HSE06 predicts that a neutral missing Se atom (V_Se) (next to 3 In and 1 Mg) in MgIn5Se8 (I-4m2, No. 119) (periodic cell with 28 atoms) has a mean density of states in a window of roughly ±0.4 eV centred on EF of 0.165 states/eV per atom.

PBEsol predicts that Cr12Sn3Si (Fm-3, No. 202) has a mean density of states in a window of roughly ±0.4 eV centred on EF of 0.886 states/eV per atom, an isotropic shear modulus μ (Hill approximation) of 107.6 GPa, an E_VRH of 276.9 GPa, a highest Gamma-point phonon wavenumber of the calculated cell of 401.9 cm^-1, a mixing enthalpy with respect to Pm-3n Cr3Si and Pm-3n Cr3Sn of 3.511 meV atom⁻¹ and a ν (Hill average) of 0.287.

MGGAC predicts that TaW2MoS8 (Cm) has a mean density of states in a window of roughly ±0.4 eV centred on EF of 0.224 states/eV per atom.

PBEsol gives Ag substituting for Au in AuAl (Pnma) (25% Ag) (remark: doubtful: the cells may differ in a second way, such as a distortion that only some of them made, so their differences needn't come from the stated change) a mean density of states in a window of roughly ±0.4 eV centred on EF of 0.222 states/eV per atom.

PBEsol gives Pd substituting for In in Ti2InN (P63/mmc) (1 in 8) a mean density of states in a window of roughly ±0.4 eV centred on EF of 0.512 states/eV per atom.

r2SCAN gives Os at the Fe position (Os_Fe) in Fe3Ge2 (C2/m, No. 12) (1-in-18 replacement) a mean density of states in a window of roughly ±0.4 eV centred on EF of 0.464 states/eV per atom, a degree of spin polarisation around EF of -13.53 %, a net spin magnetisation per cell of 39.04 Bohr magnetons and a largest atomic spin magnetic moment of 2.533 Bohr magnetons.

r2SCAN+D3(BJ) gives Mo2WZrS6Te2 (Cm) a mean density of states in a window of roughly ±0.4 eV centred on EF of 0.409 states/eV per atom and a mixing enthalpy with respect to Imm2 W3ZrS6Te2 and Imm2 Mo3ZrS6Te2 of 5.462 meV atom⁻¹.

LDA gives a neutral Ti interstitial in HfTiNi2Ge4 (P4mm) (32-atom cell) a mean density of states in a window of roughly ±0.4 eV centred on EF of 0.652 states/eV per atom.